At the HSE06 level, AgAuIn2Se4 [I-42m, no. 121] shows a calculated bandgap of 0.23 eV.
According to HSE06, Ba2MnO6Ta [C2/c, no. 15] has a calculated bandgap of 2.67 eV.
According to HSE06, MgNa4O6Te [C2, no. 5] has a calculated bandgap of 4.60 eV.
At the r2SCAN level, FeHfRh4Zn2 [P4/mmm, no. 123] shows a calculated bandgap of 0.00 eV.
According to GW (G0W0 from r2SCAN), CaAl12Si4O27 [P-3] has a calculated bandgap of 9.11 eV.
According to r2SCAN, CoGa2Rh [P4/mmm, no. 123] has a calculated bandgap of 0.00 eV.
At the HSE06 level, BaF6O4Zr3 [Fm-3m, no. 225] shows a calculated bandgap of 6.17 eV.
According to HSE06, CeK2Se3 [C2/m, no. 12] has a calculated bandgap of 2.06 eV.
At the HSE06 level, Mg3MnS4 [P-43m] shows a calculated bandgap of 3.95 eV.
At the HSE06 level, B2CaH14N2 [Pbcn, no. 60] shows a calculated bandgap of 7.17 eV.
According to HSE06, Br4Cs2GaRb [Imma, no. 74] has a calculated bandgap of 4.16 eV.
According to GW (G0W0 from r2SCAN), Bi2ClDyO4 [P4/mmm, no. 123] (remark: 4f levels left out) has a calculated bandgap of 2.88 eV.